Simulation summary

Compound	System	Functional	Remark	BE(C 1s) − BE(C 1s of C bound to 3 H and one N in gas-phase HfCp(NMe2)3) [eV]
hydroxylated m-HfO₂(001) at a bridging OH coverage of 7.6 nm⁻²	C atom (bonded to 3 H and N; one of 6 alike) of intact adsorbed HfCp(NMe2)3, surface coverage 0.95 nm⁻²	HSE06 ΔSCF on r2SCAN+rVV10 geometries	not checked against measurements; partly dissociated, with a bond stretched by over 18%; at best metastable, as a reacted form is lower	-0.55